compound  space group  system  functional  remark  surface energy [J/m2]
IrNiGe2  P21/m  (010) surface, 5.4 Å film  PBE  doubtful: it includes the strain energy of another functional's geometry  1.48
Li2ZnSi3  P3m1  (11-20) surface, 4.1 Å film  SevenNet-l3i5 (machine-learned potential)  -  0.59